Task: estimate the DFT (r2SCAN) result for Al4GaInN6 (P3m1).
Answer: cell volume per atom 11.4 Å^3/atom